Simulation summary

A surface Hf atom (bonded to 4 O and 2 F, and to O of the adsorbate; 1.1 Å below the adsorbate-free surface's top heavy atom) beside intact adsorbed N2O on fluorinated (001) surface of monoclinic HfO2 with a bridging F coverage of 7.6 nm⁻² (coverage 0.95 per nm²) was studied in HSE06 ΔSCF on r²SCAN+rVV10 geometries (remark: its lab check passed, but had no case like this; one of several forms of this termination; the surface is metastable, as it has a lower form; its calibration, in a metal, may not carry over; less sure for a transition metal in a compound), where its Hf 4f7/2 binding energy (referenced to the vacuum level of the adsorbate-free surface, calibrated to one measured line) equals 22.79 eV.